Calculated properties

the reaction MoO2(acac)2* → MoO2(acac)* + acac* on Mo(321) precovered with 16.2 B per nm², 1.67 nm² cell, acac: acetylacetonate
functional: harmonic transition-state theory on r2SCAN+rVV10//rev-vdW-DF2
remark: the same calculation in rev-vdW-DF2 missed its lab check on clean surfaces' barriers; the barrier may be too high, as the path starts above the reactants' lowest state; may be too fast, as any rise to the separated fragments isn't counted
log10 of the forward rate constant in s⁻¹ (200 °C): -7.9
log10 of the forward rate constant in s⁻¹ (300 °C): -4.3
log10 of the forward rate constant in s⁻¹ (400 °C): -1.8
log10 of the reaction probability per collision from the gas (300 °C): 0.0

reaction Rh(acac)(cod)* → Rh(cyclo[CH2CH2CHCHCH2CHCHCH])(acac)* + H* on Rh(211) precovered with 11.2 H per nm², 1.78 nm² cell, acac: acetylacetonate, cod: 1,5-cyclooctadiene
functional: harmonic transition-state theory on optB88-vdW//rev-vdW-DF2
remark: the same calculation in rev-vdW-DF2 missed its lab check on clean surfaces' barriers; may be too fast, as any rise to the separated fragments isn't counted
log10 of the forward rate constant in s⁻¹ (200 °C): 3.8
log10 of the forward rate constant in s⁻¹ (300 °C): 5.4
log10 of the forward rate constant in s⁻¹ (400 °C): 6.6

the reaction BOC(CF3)(CHC(CF3)(O))* → hfac* + B* on Ir(100), hfac: hexafluoroacetylacetonate
functional: harmonic transition-state theory on RPBE//rev-vdW-DF2
log10 of the forward rate constant in s⁻¹ (200 °C): 1.6
log10 of the forward rate constant in s⁻¹ (300 °C): 3.5
log10 of the forward rate constant in s⁻¹ (400 °C): 4.9
log10 of the backward rate constant in s⁻¹ (300 °C, per site at unit coverages): 3.0

reaction HI* → H* + I* on Ru(0001) precovered with 2.5 acac per nm², 1.59 nm² cell, acac: acetylacetonate
functional: harmonic transition-state theory on RPBE//rev-vdW-DF2
remark: an adsorbed state may be short-lived; only a state on top of the layer, and a chemisorbed one may have been missed; the layer rearranges into a higher form than its reference, and a lower one may exist; a lower path, on which other bonds change too, may exist; the saddle is mainly another motion than the bond's breaking
log10 of the forward rate constant in s⁻¹ (200 °C): 4.4
log10 of the forward rate constant in s⁻¹ (300 °C): 5.9
log10 of the forward rate constant in s⁻¹ (400 °C): 6.9